Simulation summary

1. rhombohedral cesium hexafluoroaurate(V) (CsAuF6) in R-3, #148, Mössbauer hyperfine parameters of 197Au: r2SCAN QS(Au) 0.05 mm/s, electric field gradient Vzz at Au 0.49 ×10²¹ V/m², quadrupole asymmetry parameter for gold 0.00
2. monolayer HfSe2 on 1T-TaSe2: r2SCAN+rVV10 ΔE_vac on adding the sheet 0.030 eV
3. two-layer pseudowollastonite (monocalcium silicate), O monovacancy, 8f lattice site located at 0.23, 0.4, 0.39: DD-RSH-CAM (remark: further charges may be stable) (+/2+) CTL above the VBM 4.12 eV, (+/2+) CTL below the CBM 4.80 eV
4. trigonal O6PdSrTe in P312, #149: r2SCAN electron-polaron mass m_pol 6.1 mₑ, polaron mass for holes 13 mₑ
5. SrAgFe2Cl8 in C2/m: r2SCAN+U+rVV10 shifted to the HSE06 gap direct optical absorption coefficient α at λ = 589 nm 3.7 per μm
6. orthorhombic Fe3Ni13 in Amm2, #38: r2SCAN+SOC magnetic anisotropy energy density 0.18 MJ/m³, magnetic anisotropy ΔE 0.012 meV per magnetic atom, anisotropy field Ba 0.38 T, κ (magnetic hardness) 0.39, upper limit of the energy product 254 kJ/m³
7. tetragonal IrRuYZr in P4mm, #99: r2SCAN electric field gradient Vzz at Ir -9.43 ×10²¹ V/m², quadrupole asymmetry parameter for iridium 0.00
8. Sc3Co2Cu in P4/mmm: r2SCAN mean spins by Hirshfeld partitioning (Co) 1.11 μB